ordered Sc₀.₅Al₀.₅N (P4/mmm), +1.5% shear strain between [100] and [001] | r2SCAN | calculated band gap: 1.1 eV